Calculated properties

formula; symmetry; system; method; remark; total magnetic moment per atom [μB per atom]
Ag3 Ni1; Pm-3m; in the PtAg3 lattice; AM05; -; 0.00
Mn4GaAlB4; C2/m; -; PBEsol; -; 0.18
Rb4CuNiF8; I4/mcm; -; PBE+U; -; 0.21
Co2 Pd1; P-3m1; uniaxial [0001] strain of +1.5%; PBEsol; -; 1.27
C1 Si1 Sn1 Ti1; Pmm2; -; r2SCAN; -; 0.37
MnRu6Al; P4/mmm; -; r2SCAN; doubtful; 0.05
Ag3 Eu1 Hg2; Cmmm; -; LDA (VWN); -; 1.18
NaCl-type gadolinium monobismuthide; -; biaxially strained by -1.6% in the (111) plane; LDA; -; 3.52
FeNiSn2; P6/mmm; at 3 GPa; PW91; -; 0.46
Co3 Fe3 S8; R-3m; ε_biax = +3% in the (0001) plane, all other strains zero; LDA; -; 0.28
Fe1 Mn1 Ni3 Pd3; P-4m2; uniaxial [110] strain of -0.5%; LDA; -; 1.17
KGdGeS4; P21; -; PBE+U; -; 1.00
Mo1 Se1 Te3 V1; P3m1; -; r2SCAN+rVV10; -; 0.16
Mo1 Ni1 Si1; F-43m; -; PBE; -; 0.52
Co1 Fe1 Si1; P-3m1; ε_biax = +2.4% in the (0001) plane, all other strains zero; PBE; -; 0.99
Ba2 O6 Pb1 Ru1; P4/mmm; -; r2SCAN; -; 0.29
ordered VS1.5Se0.5; -; atomically thin sheet; PBEsol; -; 0.26
iron disilicide; Fmmm; in the FeGe2 lattice; RPBE; -; 0.00
O8 Ti3 W1; C2/m; biaxially strained by +2% in the (001) plane; AM05; doubtful: the result may owe much to the strain of another method's geometry; 0.07
Ag1 Cr1 Se1 Te1; R3m; -; PBE; -; 0.75
Co1 Mn1 Pd1 Pt1; Pmm2; uniaxial [100] strain of -1.5%; PBEsol; -; 0.00
Co7 Si4; P-6m2; -; PBE; -; 0.20
Mo1 S6 Ta1 Zr1; -; atomically thin sheet; WC; -; 0.06
Bi1 Fe2 O6 Sc1; R3; -; RPBE; -; 0.00